{"compound": "3C-SiC", "space_group": "No. 216", "system": "copper on the silicon site, polytype: 3C, defect charge: 0, total spin: 3/2, approx. defect point group: Td", "method": "DD-PBE0 on HSE06 geometries", "spin population summed over all C atoms [electrons]": 2.15, "spin population summed over all Cu atoms [electrons]": 0.67, "spin population summed over all Si atoms [electrons]": 0.18}
{"compound": "cubic diamond (C)", "system": "defect pair of sulfur on a lattice site and oxygen on a lattice site, +1 charge state, S = 1/2, symmetry close to Cs", "method": "HSE", "spin population summed over all C atoms [electrons]": 0.89, "spin population summed over all O atoms [electrons]": 0.09, "spin population summed over all S atoms [electrons]": 0.02}